Compound, Case, Theory, Remark, Result
gaseous IrBr, -, PBE0-D3(BJ), spin-orbit coupling is treated only roughly, "R(Ir-Br), central atom-ligand 2.280 Å; q_IAO of the central Ir 0.24 e; net Bader charge on the Ir center 0.26 e"
gaseous IrBr2, -, PBE0-D3(BJ), spin-orbit coupling is treated only roughly, "R(Ir-Br), central atom-ligand 2.308 Å; q_IAO of the central Ir 0.59 e; net Bader charge on the Ir center 0.60 e"
gaseous IrBr(CO)2, name: bromodicarbonyliridium, ωB97X-D3(BJ), -, Ir–Br interatomic distance 2.359 Å; Ir(center)–C(ligand) distance 1.827 Å; smallest bromine–iridium–carbon angle 137 degrees; max. bond angle Br-Ir-C 139 degrees; C-Ir-C bond angle 84 degrees
gaseous IrBr4, name: iridium tetrabromide, ωB97X-D3(BJ), a ground state's spin is unsure, Ir(center)–Br(ligand) distance 2.332 Å; θ_min(Br–Ir–Br) 93 degrees; maximum Br-Ir-Br angle 119 degrees
gaseous IrBr(CO)3⁺, "doublet, cation of: bromotricarbonyliridium", ωB97X-D3(BJ), -, Ir–Br interatomic distance 2.375 Å; min. Ir-C distance (centre to ligand) 1.949 Å; maximum Ir–C distance (central atom to ligand) 1.986 Å; smallest bromine–iridium–carbon angle 87 degrees; max. bond angle Br-Ir-C 156 degrees; θ_min(C–Ir–C) 93 degrees